At the r2SCAN level, a Zn atom (neighbours O at 1.90, 1.94, 1.95 and 2.25 Å; nearest metal Ga at 3.06 Å; 2.4 Å from the defect) at interstitial H (charge +1; as a hydroxyl; nearest metals Zn at 2.4 Å, Zn at 2.4 Å, Ga at 2.7 Å, In at 2.9 Å and Zn at 3.4 Å) in amorphous InGaZnO4 of low density (4.75 g/cm³) (remark: not checked against measurements; a learned potential made the glass; without the cell's charged background, about 0.2 eV higher per unit of positive charge; with the core hole its sign may differ) shows an initial-state ΔBE(Zn 1s) vs. the Zn mean in the defect-free film of 0.07 eV and an initial-state Zn 1s core-level shift (CLS) from the same atom's binding energy in the pristine structure of 0.53 eV.